Computed values

With r2SCAN, we obtain for the neutral Sb self-interstitial in La₅Sb₆Y (C2/m) (calculated in a cell of 36 atoms) a largest host-atom relaxation distance of 0.750 Å.

Calculations on Ga₂In₂Mg (P4/mbm) with AM05 yield an electronic DOS in a window of about ±0.4 eV centered on the Fermi energy of 0.437 states/eV per atom.

Calculations on a neutral C interstitial in Ca2Ir3ZnGa4 (P-4m2) (30-atom cell) with HSE06 yield an electronic DOS in a window of about ±0.4 eV centered on the Fermi energy of 0.350 states/eV per atom.

With PBEsol, we obtain for the (001) surface of Tl3ClBr2 (Immm) (13.7 Å film) a surface energy σ of 0.16 J m⁻².